Within r²SCAN, Fe2CoZnN [P4/mmm] is found to have a small-sphere absorption in water over the 400–700 nm range of 15 μm²/μm³ and a small-sphere absorption in water over the 700–1350 nm range of 6.8 μm²/μm³.
Sc3Cu4Ga2 [P-3m1] was studied in r²SCAN, where its small-sphere absorption in water over the 400–700 nm range equals 17 μm²/μm³ and its small-sphere absorption in water over the 700–1350 nm range equals 4.3 μm²/μm³.
Within r²SCAN, Pt5As [C2/m] is found to have a small-sphere absorption in water over the 400–700 nm range of 14 μm²/μm³ and a small-sphere absorption in water over the 700–1350 nm range of 3.7 μm²/μm³.
ScCu2Si [Cmcm] was studied in r²SCAN, where its small-sphere absorption in water over the 400–700 nm range equals 16 μm²/μm³ and its small-sphere absorption in water over the 700–1350 nm range equals 5.9 μm²/μm³.
La3Ag9Zn2 [Immm] was studied in r²SCAN, where its small-sphere absorption in water over the 400–700 nm range equals 29 μm²/μm³ and its small-sphere absorption in water over the 700–1350 nm range equals 4.6 μm²/μm³.
Cu2NiSn [Pmmn] was studied in r²SCAN, where its small-sphere absorption in water over the 400–700 nm range equals 19 μm²/μm³ and its small-sphere absorption in water over the 700–1350 nm range equals 5.5 μm²/μm³.
Y2ScAuO [P4/mmm] was studied in r²SCAN, where its small-sphere absorption in water over the 400–700 nm range equals 23 μm²/μm³ and its small-sphere absorption in water over the 700–1350 nm range equals 6.4 μm²/μm³.
Within r²SCAN+rVV10, BiGeTe3 [C2/m] is found to have a small-sphere absorption in water over the 400–700 nm range of 8.6 μm²/μm³ and a small-sphere absorption in water over the 700–1350 nm range of 1.6 μm²/μm³.
Pd3AgB [Amm2] was studied in r²SCAN, where its small-sphere absorption in water over the 400–700 nm range equals 23 μm²/μm³ and its small-sphere absorption in water over the 700–1350 nm range equals 6.7 μm²/μm³.
LaPd4Bi4 [I4/m] was studied in r²SCAN+rVV10, where its small-sphere absorption in water over the 400–700 nm range equals 16 μm²/μm³ and its small-sphere absorption in water over the 700–1350 nm range equals 5.3 μm²/μm³.
Within r²SCAN, Cu5Al [Cmmm] is found to have a small-sphere absorption in water over the 400–700 nm range of 27 μm²/μm³ and a small-sphere absorption in water over the 700–1350 nm range of 0.87 μm²/μm³.
Within r²SCAN, Ba2NiAu [Amm2] is found to have a small-sphere absorption in water over the 400–700 nm range of 25 μm²/μm³ and a small-sphere absorption in water over the 700–1350 nm range of 6.9 μm²/μm³.
Within r²SCAN, Sc2PdO [C2/m] is found to have a small-sphere absorption in water over the 400–700 nm range of 26 μm²/μm³ and a small-sphere absorption in water over the 700–1350 nm range of 8.3 μm²/μm³.
Rh3Zn2 [P4/mmm] was studied in r²SCAN, where its small-sphere absorption in water over the 400–700 nm range equals 16 μm²/μm³ and its small-sphere absorption in water over the 700–1350 nm range equals 3.4 μm²/μm³.
Within r²SCAN, Ca2Sc3S6 [C2/m] is found to have a small-sphere absorption in water over the 400–700 nm range of 1.2 μm²/μm³ and a small-sphere absorption in water over the 700–1350 nm range of 8.2 μm²/μm³.
SrMgAgZn2 [Imm2] was studied in r²SCAN, where its small-sphere absorption in water over the 400–700 nm range equals 27 μm²/μm³ and its small-sphere absorption in water over the 700–1350 nm range equals 2.9 μm²/μm³.